DFT results

Q: What does DFT-r2SCAN give for La5Zr3N8 in R-3m?
A: The energy of formation is -1.65 eV per atom.

Task: estimate the r²SCAN+rVV10 result for NaIn2AsSe2 in I-4m2.
Answer: shear modulus 10 GPa and Young's modulus 27 GPa

Q: What does DFT-r2SCAN give for the (201) face of FeMn2Sr8N8 in C2/m, #12?
A: The work function is 1.95 eV.

Task: estimate the DFT-r2SCAN result for the (021) surface of Be15RuO16 in Cm.
Answer: surface energy 1.14 J/m²

Task: estimate the DFT-r2SCAN result for VTi5C3 in C2/m, #12.
Answer: bulk modulus 141 GPa

Q: What does DFT-r2SCAN give for Hf3TiIn2C2 in P3m1?
A: The computed band gap is 0.00 eV.

Task: estimate the DFT-r2SCAN result for Fe in dilute solid solution in CoHf2Si2 in C2/m, #12.
Answer: heat of solution of Fe -0.34 eV, heat of solution of Fe at saturation -0.01 eV and change of volume by one atom of Fe 1.0 Å³

Q: What does r²SCANh give for Ag4Ir3NbS8O32 in C2/m, #12?
A: The energy of formation is -1.21 eV per atom.

Q: What does RPBE give for the (001) face of GaFeMn4 in C2/m, #12 (remark: relaxed again to a c axis 8% shorter than its try's)?
A: The adsorption energy of OH by RPBE is -1.00 eV, the adsorption energy of OOH by RPBE is 3.15 eV and the adsorption energy of OH less that of OOH by RPBE is -4.148 eV.

Q: What does DFT-r2SCAN give for ScPt in Pnma?
A: The bulk modulus is 130 GPa.

Task: estimate the DFT-r2SCAN result for La2BaO2 in P-3m1, #164.
Answer: largest atomic moment 0.21 μB, magnetisation 0.00 T, size of the spin polarisation at Fermi level 0.00 % and lead of parallel spins over the best other order -20 meV per magnetic atom

Q: What does DFT-r2SCAN give for Y2ZrO5 in Pnma?
A: The computed band gap is 3.61 eV.

Task: estimate the r²SCAN with the RPA's correction result for the neutral O vacancy in ZrGeO4 in I41/a, #88.
Answer: energy of a vacancy of O with the RPA's correction 4.52 eV

Task: estimate the DFT-r2SCAN result for Sc2In2S in R-3m.
Answer: computed band gap 0.00 eV

Task: estimate the HSEsol result for Cd8Si8Sb15Se in C2.
Answer: volume 29.2 Å³ per atom

Task: estimate the DFT-r2SCAN result for the (110) face of HfZnN2 in Pna21, #33.
Answer: ionization potential 4.54 eV

Task: estimate the DFT-r2SCAN result for the (0001) face of ZnGeTeO6 in P312, #149 (alternative termination) (remark: may be polar).
Answer: surface energy 1.84 J/m²

Task: estimate the DFT-r2SCAN result for zircon VLuO4.
Answer: net moment 0.00 μB per atom

Q: What does DFT-r2SCAN give for the (10-10) face of hcp Tc in P63/mmc, #194?
A: The work function is 4.48 eV.
Experiment gives Tc (P63/mmc) a work function of 4.58 eV (polycrystal).

Q: What does DFT-r2SCAN give for the (221) face of AlFeV6 in Pm-3, #200?
A: The surface energy is 2.78 J/m².

Q: What does an optimally tuned hybrid (PBE-based) give for CsCuO in Cmcm?
A: The tuned share of exact exchange at short range is 24.9 % and the spread of the Wannier function that it's tuned on is 1.34 Å².

Q: What does the study of doping limits (r²SCAN, against HSE06's band edges) give for Sc2Ba3O5Se in P4/mmm, #123?
A: The n-type doping limit below the conduction-band bottom is -0.41 eV and the p-type doping limit above the valence-band top is -0.02 eV.

Task: estimate the r²SCAN+rVV10 result for Hg3SeS2 in Cc.
Answer: shear modulus 13 GPa and Young's modulus 36 GPa

Q: What does HSE06 with spin-orbit coupling where it matters, at 300 K give for RhBiS in P213, #198?
A: The density-of-states mass of the holes in HSE06 is 1.25 mₑ.